Compound; Symmetry; System; Theory; Remark; Result
H_O (one H on an O site) in amorphous In-Ga-Zn oxide with In:Ga:Zn = 2:3:1; -; charge state 0, H bonded to two In atoms (1.97 and 2.07 Å), closest O 2.40 Å away from H; DFT (r2SCAN); a learned potential made the glass; Bader charge of H -0.41 e
an O vacancy holding one H in amorphous In-Ga-Zn oxide (In:Ga:Zn = 3:2:1); -; charge 0, with H bonded to Zn at 1.74 Å, Zn at 1.80 Å, and 2.55 Å from the nearest O; DFT (r2SCAN); a learned potential made the glass; Bader charge of H -0.44 e
an O vacancy holding one H in amorphous Ga2O3; -; charge 0, with H bonded to Ga at 1.55 Å, and 2.61 Å from the nearest O; DFT (r2SCAN); a learned potential made the glass; Bader charge of H -0.39 e
H_O (one H on an O site) in amorphous In-Ga-Zn oxide with In:Ga:Zn = 1:2:1; -; charge 0, with H bonded to In at 1.79 Å, Ga at 2.02 Å, Zn at 2.04 Å, and 2.37 Å from the nearest O; DFT (r2SCAN); a learned potential made the glass; Bader charge of H -0.44 e
interstitial H in amorphous In-Ga-Zn oxide (In:Ga:Zn = 1:4:1); -; charge 0, with H bonded to Zn at 2.04 Å, Ga at 2.14 Å, and 2.18 Å from the nearest O; DFT (r2SCAN); a learned potential made the glass; Bader charge of H -0.07 e
titanium aluminum carbide (Ti2AlC); P63/mmc; bound H–vacancy pair, with the vacancy on the Ti site,, H adjacent to 3 Ti, after one Al hops from its regular site into the Ti vacancy; DFT (r2SCAN); -; "Bader charge of H -0.64 e; Bader volume of H 8.5 Å³"
an O vacancy holding one H in amorphous In-Zn oxide (In:Zn = 1:1); -; charge 0, with H bonded to Zn at 1.68 Å, In at 2.04 Å, and 2.72 Å from the nearest O; DFT (r2SCAN); a learned potential made the glass; Bader charge of H -0.46 e
an O vacancy holding one H in amorphous InGaZnO4 of low density (5.24 g/cm³); -; charge 0, with H bonded to Zn at 1.75 Å, In at 1.90 Å, and 2.53 Å from the nearest O; DFT (r2SCAN); a learned potential made the glass; Bader charge of H -0.45 e
titanium nitride (Ti2N); P42/mnm; interstitial H, energetically preferred site, H with 4 neighboring Ti; DFT (r2SCAN); -; "Bader charge of H -0.79 e; Bader volume of H 6.2 Å³"
O vacancy with one H inside, in amorphous InGaO (cation ratio In:Ga = 3:1); -; H attached to both Ga (1.66 Å) and In (1.96 Å), 2.71 Å from the closest O, charge state q = 0; DFT (r2SCAN); a learned potential made the glass; Bader charge of H -0.49 e
Fe; Im-3m; interstitial H, ferromagnetic phase, H at its ground-state site, 4 Fe in its first shell; RPBE; -; "Bader charge of H -0.38 e; Bader volume of H 3.1 Å³; magnetic moment of H 0.02 μB; change in total magnetic moment from the perfect crystal 0.3 μB"
Mo; Im-3m; H at a vacancy trap site, H coordinated by 5 Mo; DFT (r2SCAN); -; "Bader charge of H -0.40 e; Bader volume of H 5.2 Å³"
an O vacancy holding one H in amorphous In-Si oxide (In:Si = 5:1); -; charge 0, with H bonded to In at 1.91 Å, In at 2.01 Å, and 2.58 Å from the nearest O; DFT (r2SCAN); a learned potential made the glass; Bader charge of H -0.44 e
VN; P-6m2; H trapped at a vacancy of N, H next to 6 V and 8 N; DFT (r2SCAN); -; "Bader charge of H -0.57 e; Bader volume of H 5.3 Å³"
single H atom inserted into amorphous Mo2C; -; 1.78, 1.87 and 1.89 Å from nearby molybdenum atoms, at the highest TS of one cell's lowest-barrier percolating path; DFT (r2SCAN); a learned potential made the glass; "Bader charge of H -0.43 e; rough partial volume of H 2.6 Å³; largest displacement of a host atom (one of C) 0.14 Å"
vanadium silicide (VSi2); P6222; bound H–vacancy pair, with the vacancy on the V site,, H adjacent to 1 V and 2 Si; DFT (r2SCAN); -; "Bader charge of H -0.56 e; Bader volume of H 4.9 Å³"
H at an interstitial site in amorphous In-Zn oxide (In:Zn = 1:2 at. ratio); -; q = 0, d(H–Zn) = 1.79, 1.97 Å, d(H–In) = 2.18 Å, nearest H···O = 2.37 Å; DFT (r2SCAN); a learned potential made the glass; Bader charge of H -0.28 e
H_O (one H on an O site) in amorphous In-Ga-Zn oxide with In:Ga:Zn = 3:1:1; -; charge state 0, H bonded to two Zn atoms (1.67 and 2.00 Å), closest O 2.68 Å away from H; DFT (r2SCAN); a learned potential made the glass; Bader charge of H -0.46 e
H_O (one H on an O site) in amorphous In-Ga-Zn oxide with In:Ga:Zn = 2:1:3; -; H attached to both Zn (1.65 Å) and Ga (1.77 Å), 2.52 Å from the closest O, charge state q = 0; DFT (r2SCAN); a learned potential made the glass; Bader charge of H -0.46 e
single H atom inserted into amorphous Ta50N32O18; -; in one cell, at the highest saddle of the easiest endless path, with nearby atoms Ta 1.83, Ta 1.84, Ta 1.89, O 2.10 Å away; DFT (r2SCAN); a learned potential made the glass; "Bader charge of H -0.60 e; rough partial volume of H 2.5 Å³; largest displacement of a host atom (one of Ta) 0.13 Å"
single H atom inserted into amorphous Pd80Si20; -; in one cell, at the most stable site, with nearby atoms Pd 1.76, Pd 1.94, Pd 1.96, Pd 2.05, Pd 2.15 Å away; DFT (r2SCAN); a learned potential made the glass; "Bader charge of H -0.07 e; rough partial volume of H 2.5 Å³; largest displacement of a host atom (one of Pd) 0.05 Å"
O vacancy with one H inside, in amorphous GaZnO (cation ratio Ga:Zn = 1:2); -; q = 0, H–Ga = 1.55 Å, nearest O at 2.65 Å from H; DFT (r2SCAN); a learned potential made the glass; Bader charge of H -0.39 e
an extra H atom in amorphous Ta4N5; -; in one cell, at the highest saddle of the easiest endless path, with nearby atoms N 1.35, Ta 1.91, Ta 2.03 Å away; DFT (r2SCAN); a learned potential made the glass; "Bader charge of H -0.12 e; rough partial volume of H 3.8 Å³; largest displacement of a host atom (one of Ta) 0.24 Å"
an O vacancy holding one H in amorphous In-Ga-Zn oxide (In:Ga:Zn = 1:1:2); -; charge 0, with H bonded to Zn at 1.64 Å, Zn at 1.84 Å, and 2.31 Å from the nearest O; DFT (r2SCAN); a learned potential made the glass; Bader charge of H -0.44 e
H_O (one H on an O site) in amorphous In-Ga-Zn oxide with In:Ga:Zn = 2:1:2; -; H attached to both Ga (1.61 Å) and Zn (1.86 Å), 2.65 Å from the closest O, charge state q = 0; DFT (r2SCAN); a learned potential made the glass; Bader charge of H -0.45 e
Ag; Fm-3m; H at a vacancy trap site, H coordinated by 5 Ag; DFT (r2SCAN); -; "Bader charge of H -0.20 e; Bader volume of H 4.8 Å³"
interstitial H in amorphous In-Ga oxide (In:Ga = 1:1); -; charge 0, with H bonded to In at 1.95 Å, and 2.05 Å from the nearest O; DFT (r2SCAN); a learned potential made the glass; Bader charge of H -0.10 e
tantalum aluminum carbide (Ta2AlC); P63/mmc; interstitial H, ground-state configuration, H adjacent to 3 Al and 2 Ta; DFT (r2SCAN); -; "Bader charge of H -0.86 e; Bader volume of H 7.1 Å³"
single H atom inserted into amorphous Ta36Si14N50; -; in one cell, at the highest saddle of the easiest endless path, with nearby atoms Si 1.56, Ta 1.81, Ta 1.84 Å away; DFT (r2SCAN); a learned potential made the glass; "Bader charge of H -0.80 e; rough partial volume of H 5.8 Å³; largest displacement of a host atom (one of Si) 0.21 Å"
SiC; P63mc; hydrogen interstitial at the (0001)-plane quadruple Shockley fault (4SSF) with stacking sequence (4,4), polytype 4H, Zhdanov numbers along the outward normal of the Si face, net charge +1; r2SCAN (VASP); a relaxation didn't converge; "Bader charge of H (on the lowest site in or beside the fault) 0.0 e; shortest H-C distance (on the lowest site in or beside the fault) 1.114 Å; Bader charge of H (far from the fault) 0.0 e; shortest H-C distance (far from the fault) 1.114 Å"
O vacancy with one H inside, in amorphous InGaO (cation ratio In:Ga = 1:2); -; q = 0, H–Ga = 1.58 Å, nearest O at 2.69 Å from H; DFT (r2SCAN); a learned potential made the glass; Bader charge of H -0.42 e
O vacancy with one H inside, in amorphous GaZnO (cation ratio Ga:Zn = 1:1); -; H attached to both Zn (1.58 Å) and Ga (1.79 Å), 2.34 Å from the closest O, charge state q = 0; DFT (r2SCAN); a learned potential made the glass; Bader charge of H -0.44 e